Simulation summary

r2SCAN-D4//rev-vdW-DF2 gives solid Os(tfac)2(CO)2 (molecular crystal, space group P-1, 2 formula units per primitive cell, hypothetical packing copied from the Ru analogue, an ordered model of a disordered crystal) (remark: the same calculation in rev-vdW-DF2 missed its lab check on differences between like compounds; melting and decomposition are ignored; this method overstates metal-organics' vapor pressures, on average over tenfold) a log10 of the vapor pressure in Pa (25 °C) of -0.1, a log10 of the vapor pressure in Pa (75 °C) of 2.4, a log10 of the vapor pressure in Pa (125 °C) of 4.3 and a sublimation temperature at a vapor pressure of 1 Torr of 341 K.
rev-vdW-DF2 gives solid Zr2(C6H15NSi)2(NMe2)4 (C6H15NSi has SMILES CC(C)(C)[Si](C)(C)[N-2]) (molecular crystal, space group P21/c, 2 formula units per primitive cell) (remark: this method missed its lab check on differences between like compounds; melting and decomposition are ignored; this method overstates metal-organics' vapor pressures, on average over tenfold; this functional's sublimation energies depend on the pseudopotentials) a log10 of the vapor pressure in Pa (125 °C) of 0.3, a log10 of the vapor pressure in Pa (175 °C) of 2.5 and a log10 of the vapor pressure in Pa (225 °C) of 4.2.
rev-vdW-DF2 predicts that solid Cr(C10H15N)(CO)3 (C10H15N has SMILES CC(c1ccccc1)N(C)C) (molecular crystal, space group P212121, 4 formula units per primitive cell) (remark: this method missed its lab check on differences between like compounds; melting and decomposition are ignored; this method overstates metal-organics' vapor pressures, on average over tenfold; this functional's sublimation energies depend on the pseudopotentials) has a log10 of the vapor pressure in Pa (25 °C) of -2.6, a log10 of the vapor pressure in Pa (75 °C) of 0.2, a log10 of the vapor pressure in Pa (125 °C) of 2.3, a log10 of the vapor pressure in Pa (175 °C) of 3.9 and a sublimation temperature at a vapor pressure of 1 Torr of 394 K.
rev-vdW-DF2 predicts that solid Cr(C7H5N)2 (C7H5N has SMILES N#Cc1ccccc1) (molecular crystal, space group P21/c, 4 formula units per primitive cell) (remark: this method missed its lab check on differences between like compounds; melting and decomposition are ignored; this method overstates metal-organics' vapor pressures, on average over tenfold; this functional's sublimation energies depend on the pseudopotentials) has a log10 of the vapor pressure in Pa (25 °C) of -5.2, a log10 of the vapor pressure in Pa (125 °C) of 0.2, a log10 of the vapor pressure in Pa (175 °C) of 2.0, a log10 of the vapor pressure in Pa (225 °C) of 3.4 and a sublimation temperature at a vapor pressure of 1 Torr of 453 K.
PBE0-D4//rev-vdW-DF2 gives solid Zn(C11H22N2OPS)2 (C11H22N2OPS has SMILES CC(C)P([S-])(=NC(=O)N1CCCC1)C(C)C) (molecular crystal, space group P-1, 2 formula units per primitive cell) (remark: the same calculation in rev-vdW-DF2 missed its lab check on differences between like compounds; melting and decomposition are ignored; this method overstates metal-organics' vapor pressures, on average over tenfold; a very soft mode may overstate the entropy and pressure) a log10 of the vapor pressure in Pa (225 °C) of 3.9, a log10 of the vapor pressure in Pa (275 °C) of 5.5 and a log10 of the vapor pressure in Pa (325 °C) of 6.8.
PBE0-D4//rev-vdW-DF2 gives solid Co(hfac)2(H2O)2 (molecular crystal, space group C2/c, 2 formula units per primitive cell) (remark: the same calculation in rev-vdW-DF2 missed its lab check on differences between like compounds; melting and decomposition are ignored; this method overstates metal-organics' vapor pressures, on average over tenfold; the crystal has an imaginary mode; a very soft mode may overstate the entropy and pressure) a log10 of the vapor pressure in Pa (25 °C) of -6.1, a log10 of the vapor pressure in Pa (125 °C) of 0.7, a log10 of the vapor pressure in Pa (175 °C) of 2.9, a log10 of the vapor pressure in Pa (225 °C) of 4.7 and a sublimation temperature at a vapor pressure of 1 Torr of 429 K.
r2SCAN+rVV10//rev-vdW-DF2 predicts that the V(C5H5)2F crystal (molecular crystal, space group P2/c, 4 formula units per primitive cell) (remark: the same calculation in rev-vdW-DF2 missed its lab check on differences between like compounds; melting and decomposition are ignored) has a log10 of the vapor pressure in Pa (25 °C) of -3.1, a log10 of the vapor pressure in Pa (50 °C) of -1.6, a log10 of the vapor pressure in Pa (100 °C) of 0.7, a log10 of the vapor pressure in Pa (150 °C) of 2.4 and a sublimation temperature at a vapor pressure of 1 Torr of 414 K.
r2SCAN+rVV10//rev-vdW-DF2 gives solid C7H16BN (SMILES [BH3-][N+]12CCC(CC1)CC2) (molecular crystal, space group P213, 4 formula units per primitive cell) (remark: the same calculation in rev-vdW-DF2 missed its lab check on differences between like compounds; melting and decomposition are ignored) a log10 of the vapor pressure in Pa (25 °C) of -1.5, a log10 of the vapor pressure in Pa (75 °C) of 0.8, a log10 of the vapor pressure in Pa (125 °C) of 2.5, a log10 of the vapor pressure in Pa (175 °C) of 3.8 and a sublimation temperature at a vapor pressure of 1 Torr of 385 K.
r2SCAN+rVV10//rev-vdW-DF2 gives crystalline Pb(C4H10NS)2, with C4H10NS given by the SMILES CN(C)CC[S-] (molecular crystal, space group P212121, 4 formula units per primitive cell) (remark: the same calculation in rev-vdW-DF2 missed its lab check on differences between like compounds; melting and decomposition are ignored) a log10 of the vapor pressure in Pa (25 °C) of -6.2, a log10 of the vapor pressure in Pa (125 °C) of -0.5, a log10 of the vapor pressure in Pa (175 °C) of 1.3, a log10 of the vapor pressure in Pa (225 °C) of 2.8 and a sublimation temperature at a vapor pressure of 1 Torr of 473 K.
r2SCAN-D4//rev-vdW-DF2 predicts that solid Zr2(acac)2(OiPr)6 (molecular crystal, space group P-1, 1 formula unit per primitive cell) (remark: the same calculation in rev-vdW-DF2 missed its lab check on differences between like compounds; melting and decomposition are ignored; this method overstates metal-organics' vapor pressures, on average over tenfold; the volume may be wrong, to judge by measurements) has a log10 of the vapor pressure in Pa (25 °C) of -2.3 and a log10 of the vapor pressure in Pa (100 °C) of 2.7.
r2SCAN-D4//rev-vdW-DF2 predicts that solid Re(C10H8N)(CO)3 (C10H8N has SMILES C1=C[N-]C(=C2C=CC=C2)C=C1) (molecular crystal, space group P21/c, 4 formula units per primitive cell) (remark: the same calculation in rev-vdW-DF2 missed its lab check on differences between like compounds; melting and decomposition are ignored; this method overstates metal-organics' vapor pressures, on average over tenfold; a very soft mode may overstate the entropy and pressure) has a log10 of the vapor pressure in Pa (25 °C) of -1.8, a log10 of the vapor pressure in Pa (50 °C) of -0.3, a log10 of the vapor pressure in Pa (100 °C) of 2.1, a log10 of the vapor pressure in Pa (150 °C) of 4.0 and a sublimation temperature at a vapor pressure of 1 Torr of 373 K.
r2SCAN+rVV10//rev-vdW-DF2 predicts that solid Ga2(C4H7O3)2(Me)4 (C4H7O3 has SMILES COC(=O)C(C)[O-]) (molecular crystal, space group P21, 2 formula units per primitive cell) (remark: the same calculation in rev-vdW-DF2 missed its lab check on differences between like compounds; melting and decomposition are ignored) has a log10 of the vapor pressure in Pa (25 °C) of -2.9, a log10 of the vapor pressure in Pa (50 °C) of -1.3, a log10 of the vapor pressure in Pa (100 °C) of 1.3, a log10 of the vapor pressure in Pa (150 °C) of 3.3 and a sublimation temperature at a vapor pressure of 1 Torr of 391 K.